Calculated properties

| compound | space group | case | theory | result |
|---|---|---|---|---|
| La3Sn4 | Cmcm | -0.75% uniaxial strain along [010] | PBE | longest La–X distance (X = first-shell neighbor) 3.566 Å; average transverse strain 0.217 % |
| perovskite lanthanum lutetium oxide | - | under biaxial strain of +0.8% in the (010) plane | PBEsol | longest La–X distance (X = first-shell neighbor) 3.004 Å; (010) out-of-plane strain -0.721 % |
| La2Ni2Ga3Al | Amm2 | -1.5% biaxial strain in the (010) plane | PBEsol | longest La–X distance (X = first-shell neighbor) 3.333 Å; (010) out-of-plane strain 0.884 % |
| La2PtSi6 | Amm2 | under biaxial strain of -1.6% in the (001) plane | PBEsol | longest La–X distance (X = first-shell neighbor) 3.372 Å; (001) out-of-plane strain 1.012 % |